First-principles data

| Compound | Space group | System | Method | Remark | Result |
|---|---|---|---|---|---|
| gas-phase dissociative electron attachment e⁻ + SiF2(OiPr) → SiF(OiPr)⁻ + F | - | - | r2SCAN-D4//ωB97X-D3(BJ) | not checked against measurements | thermochemical onset at 0 K 4.57 eV |
| In-Ga-Zn oxide (amorphous, 10:1:1 metal atomic ratio) | - | O atom (bonded to 2 In and 1 Zn; to 3 In and 1 Zn without the defect; 1.85 Å from the defect) at interstitial H (charge -1; as a hydroxyl; nearest metals In at 2.6 Å, Zn at 2.6 Å, In at 2.7 Å, In at 2.8 Å and Zn at 2.9 Å) | r2SCAN meta-GGA | such values missed their lab check; a learned potential made the glass; it may ionize in a larger cell; metals trap two of the electrons, and in HSE06 such forms are almost never as stable as charge +1 | ¹⁷O C_Q 3.78 MHz; electric-field-gradient (EFG) asymmetry η 0.18 |
| gas-phase silylation Cu(acac)2 + SiH4 → Cu(SiH3)(acac) + Hacac | - | Hacac: acetylacetone (enol), acac: acetylacetonate | r2SCAN-D4//ωB97X-D3(BJ) | not checked against measurements | H(products) − H(reactants) at 298 K 120.4 kJ/mol |
| 4H-silicon carbide | - | complex formed by interstitial O and interstitial N, 4H polytype, charge +1, Cs symmetry, atom: the defect's O, with 1 C and 2 Si as neighbours | r2SCAN meta-GGA | - | highest local vibrational mode (LVM) frequency with only this atom allowed to move 957 cm-1; Einstein wavenumber along the intermediate principal axis (all other atoms fixed) 670 cm-1; lowest principal Einstein frequency of the atom with the rest of the lattice held fixed 298 cm-1 |
| hydroxylated α-Al2O3(0001) (15.3 bridging OH/nm²) | - | Ti atom (bonded to 4 Br, and to 3 O of the surface) of intact adsorbed TiBr4, surface coverage 0.73 nm⁻² | PBEsol ΔSCF on r2SCAN+rVV10 geometries | its lab check passed, but had no case like this; its calibration, in a metal, may not carry over; less sure, as electrons probably drifted into a level that the hole pulls down; less sure for a transition metal in a compound | Ti 2p3/2 core ionization energy (relative to the vacuum level of the surface with no adsorbate, calibrated using one experimental peak) 461.45 eV |
| substitutional Ta on one Si site 4.5 Å below the Si-terminated IrSi(011) surface | - | shortest axis b, longest axis c | r2SCAN+rVV10 on rescaled rev-vdW-DF2 geometries | the same calculation in rev-vdW-DF2 missed its lab check on pure metals; a whole plane shifted sideways, so it may depend on the slab's size | Ta-for-Si substitution energy vs. solid tantalum and silicon 1.00 eV |
| bare C54-TiSi2(001) | - | surface Ti atom (bonded to H and 8 Si, and to C and Ga of the adsorbate; 0.1 Å above the adsorbate-free surface's top heavy atom) beside intact adsorbed GaEt3, coverage 0.64 per nm² | r2SCAN+rVV10 | the thin slab distorts; the surface is metastable, as it has a lower form; at best metastable, as a reacted form is lower | interatomic distance between bonded Ti and H atoms 2.04 angstrom; shortest Ti-Si bond distance 2.60 angstrom; longest Ti–Si bond 2.98 angstrom; length of the Ti-C bond to the adsorbed species 2.48 angstrom; length of the Ti-Ga bond to the adsorbed species 2.92 angstrom |
| In-Ga-Zn oxide (amorphous, 1:1:2 metal atomic ratio) | - | O atom (bonded to 1 In, 1 Ga and 2 Zn at 1.94 to 2.18 Å), defect-free, melt-quenched sample 3 | r2SCAN meta-GGA | such values missed their lab check; a learned potential made the glass | ¹⁷O C_Q 0.95 MHz; electric-field-gradient (EFG) asymmetry η 0.62 |
| bare (100) face of TiN | - | reaction RuCp2 → C10H9Ru* + H* (by C-H scission, on the surface's metal atoms; RuCp2 = bis(cyclopentadienyl)ruthenium) at a full inhibitor layer of butylphosphonic acid (bound by BuPO3H2 → PC4H10O3* + ½ H2; 5.6 per nm²), less one molecule per cell,, surface cell area 1.78 nm², p = 10 Pa | transition-state theory on optB88-vdW//r2SCAN+rVV10 | not checked against measurements; from a constrained structure, not a true saddle; the final products' energy is unknown; with estimated vibrations | log10 of the net rate per site in s⁻¹ at 150 °C, ignoring competing reactions -53.7; log10 of the net rate per site in s⁻¹ at 250 °C, ignoring competing reactions -43.4; log10 of the net rate per site in s⁻¹ at 350 °C, ignoring competing reactions -36.3 |
| RuI adsorbed on Ru(0001) | - | - | rev-vdW-DF2 | this method missed its lab check; a pose with a barely broken bond is lower; some starts fell apart, so it may be short-lived | E_form (ref. Ru(s), HI(g), H2(g)) -0.68 eV |
| gaseous TeO2 | - | name: tellurium dioxide | CCSD(T)//ωB97X-D3(BJ) | not checked against measurements; spin-contaminated | adiabatic ionisation energy 10.92 eV |
| cubic cadmium sulfide | F-43m, #216 | C-for-S substitution | DD-RSH-CAM | - | ZPL position for hole capture by a center of charge -1 1.68 eV; Franck-Condon shift d_FC for capture of a hole by a center of charge -1 0.54 eV; average phonon energy ⟨ħω⟩ for hole trapping at a defect of charge -1 25 meV; lower-bound estimate of the Huang–Rhys parameter S for hole trapping in charge state -1 21.1; ΔE_b (classical, nonradiative hole capture, q = -1) 0.61 eV; PL peak position for radiative hole capture by the -1 charge state 1.14 eV |